When O6PaTl2W in #225 is calculated with DFT (r2SCAN), the calculated E_g (insulating spin channel) is 2.15 eV.
We ran r2SCAN+rVV10 on CdCs3Pu2S6 in #12 and found that its calculated E_g (insulating spin channel) is 3.02 eV.
We ran r2SCAN+U on BaGaCr2O8 in P-3 and found that its calculated E_g (insulating spin channel) is 3.36 eV.
When F5Sr2 in #72 is calculated with DFT (r2SCAN), the calculated E_g (insulating spin channel) is 8.64 eV.
When Cs4F12Hg3Na in #229 is calculated with DFT (r2SCAN), the calculated E_g (insulating spin channel) is 2.81 eV.
When Fr2CmO3 in #36 is calculated with DFT (r2SCAN), the calculated E_g (insulating spin channel) is 3.23 eV.
We ran DFT (r2SCAN) on L21 Co2GaTa and found that its calculated E_g (insulating spin channel) is 1.25 eV.
When Cu3Al4PaO12 in Im-3 is calculated with DFT (r2SCAN), the calculated E_g (insulating spin channel) is 1.95 eV.
When BaCrRbS4 in #11 is calculated with r2SCAN+rVV10, the calculated E_g (insulating spin channel) is 1.76 eV.
We ran DFT (r2SCAN) on CdInNa2O4 in #10 and found that its calculated E_g (insulating spin channel) is 2.89 eV.
We ran DFT (r2SCAN) on BaAgF6 in R-3m and found that its calculated E_g (insulating spin channel) is 2.01 eV.
We ran r2SCAN+U on Fe2O7Sc2 in #227 and found that its calculated E_g (insulating spin channel) is 2.19 eV.